Simulation summary

Formula  Space group  Functional  Result
SrErF5  #15  r2SCAN shifted to the HSE06 gap  long-wavelength refractive index 1.52; high-frequency dielectric constant 2.31; 589 nm refractive index 1.53; long-wavelength refractive-index anisotropy 0.020; double refraction for 589 nm light 0.020; V-number 110
Na2SnHBr5  Cmc21  r2SCAN+rVV10  average QTAIM atomic volume of Na 10.6 Å³; average QTAIM atomic volume of Sn 23.3 Å³; average QTAIM atomic volume of H 4.8 Å³; average QTAIM atomic volume of Br 38.5 Å³
Mn2CoGe  #44  r2SCAN  maximum sphere-projected spin moment 3.50 μB
NbO2F  #74  r2SCAN shifted to the HSE06 gap  direct-transition absorption onset at α = 1 × 10⁴ cm⁻¹ 3.61 eV; theoretical excess of the optical onset over the energy gap 0.12 eV; direct-transition absorption onset at α = 10 × 10⁴ cm⁻¹ 4.09 eV; 589 nm absorption coefficient due to k-conserving transitions 0.00 per μm; theoretical maximum power conversion efficiency of a 0.5 μm thick solar cell from direct absorption 0.8 %